Within r2SCAN meta-GGA, a defect pair of Hf-site Mg and O-site S in monoclinic hafnium oxide (P2_1/c, monoclinic) (charge +2, at a 3-fold site of O, C1 symmetry, atom: the defect's S, with 2 O, 1 Mg and 2 Hf as neighbours) is found to have a highest single-atom vibrational wavenumber with all other atoms frozen of 567 cm⁻¹, a single-atom vibrational frequency along the axis of intermediate stiffness with all other atoms frozen of 498 cm⁻¹ and a single-atom vibrational frequency in the softest direction with all other atoms frozen of 383 cm⁻¹.

Within r2SCAN meta-GGA, a defect pair of Ga-site B and interstitial Be in wurtzite gallium nitride (P6_3mc, hexagonal) (charge +2, Cs symmetry, atom: the defect's B, with 3 N and 1 Be as neighbours) is found to have a highest single-atom vibrational wavenumber with all other atoms frozen of 963 cm⁻¹, a single-atom vibrational frequency along the axis of intermediate stiffness with all other atoms frozen of 676 cm⁻¹ and a single-atom vibrational frequency in the softest direction with all other atoms frozen of 611 cm⁻¹.

Within r2SCAN meta-GGA, B on C's site next to interstitial F in 4H-SiC (P63mc) (4H polytype, charge +1, Cs symmetry, atom: the defect's B, with 1 F and 3 Si as neighbours) is found to have a highest single-atom vibrational wavenumber with all other atoms frozen of 827 cm⁻¹, a single-atom vibrational frequency along the axis of intermediate stiffness with all other atoms frozen of 782 cm⁻¹ and a single-atom vibrational frequency in the softest direction with all other atoms frozen of 545 cm⁻¹.

A defect pair of B on the N site and interstitial H in h-boron nitride (at the measured lattice, charge 0, Cs symmetry, atom: the defect's B, with 1 H and 3 B as neighbours) was studied in r2SCAN meta-GGA, where its highest single-atom vibrational wavenumber with all other atoms frozen equals 1022 cm⁻¹, its single-atom vibrational frequency along the axis of intermediate stiffness with all other atoms frozen equals 1009 cm⁻¹ and its single-atom vibrational frequency in the softest direction with all other atoms frozen equals 516 cm⁻¹.